Computed values

RhCl(PF3)2* + B* → Rh(PF3)2* + BCl* on Rh(111) predosed to 23.5 B per nm², A = 1.57 nm²; rev-vdW-DF2 (remark: this method missed its lab check on clean surfaces' barriers; the surface itself rearranges; a bond is so stretched that an adsorbate may be little more than its pieces; the layer rearranges into a higher form than its reference, and a lower one may exist; it may split as it lands; the layer has a lower arrangement that the search missed; the barrier may be far too high, as the path may not begin at the reactant's lowest pose; the search may have missed a lower arrangement of the layer); activation barrier from the separately adsorbed reactants 1.33 eV
the reaction Al(C2H5)3Cl* + NiCl* → Al(C2H5)2Cl* + Ni(C2H5)Cl* on Al-terminated NiAl(100); rev-vdW-DF2 (remark: this method missed its lab check; the saddle is only one stage's, and another may be higher; DFT didn't follow the whole path); activation barrier from the separately adsorbed reactants 0.55 eV
the reaction cyclo[CCCHCH(O)CHCH]* + O* → cyclo[CCCHCCH(O)CH]* + OH* on Ir(100); optB88-vdW//rev-vdW-DF2 (remark: the same calculation in rev-vdW-DF2 missed its lab check); activation barrier from the separately adsorbed reactants 1.53 eV
reaction Al(CH3)3Cl* + ZrCpCl2* → Zr(CH3)CpCl2* + Al(CH3)2Cl* on Al-terminated D023-ZrAl3(110); optB88-vdW//rev-vdW-DF2 (remark: the same calculation in rev-vdW-DF2 missed its lab check); activation barrier from the separately adsorbed reactants 1.00 eV
the reaction HfI2* + H* → HfI* + HI* on Hf/N-terminated HfN(100); r2SCAN+rVV10//rev-vdW-DF2 (remark: the same calculation in rev-vdW-DF2 missed its lab check; freeing the products takes more than this barrier; a reactant or product has no intact minimum); activation barrier from the separately adsorbed reactants 3.29 eV
Al(N(CH3)2)3* + CuI* → Al(N(CH3)2)3I* + Cu* on Al/Cu-terminated η2-CuAl(001), axes b < c < a; rev-vdW-DF2 (remark: this method missed its lab check; the barrier may be too low, as DFT didn't follow the whole path); activation barrier from the separately adsorbed reactants 1.20 eV
CH2CHO + O → CH2CO + OH reaction with all species adsorbed on Pt(111); rev-vdW-DF2 (remark: this method missed its lab check); activation barrier from the separately adsorbed reactants 1.17 eV
reaction CuI* + Al* → AlI* + Cu* on Al/Cu-terminated θ-CuAl2(101); r2SCAN+rVV10//rev-vdW-DF2 (remark: the same calculation in rev-vdW-DF2 missed its lab check); activation barrier from the separately adsorbed reactants 0.52 eV